Crystal & Space group & Case & Theory & ΔV on adding one Pd atom [Å^3] & Change in total magnetic moment of the cell on adding one Pd atom [μB] \\
\hline
o-HfO₂ & #29 & Pd interstitial & DFT-r2SCAN & 16.1 & 0.00 \\
Sc4C3 & I-43d & interstitial Pd & DFT-r2SCAN & 30.5 & 0.00 \\
wurtzite AlN & - & Pd interstitial & DFT-r2SCAN & 18.0 & 0.00 \\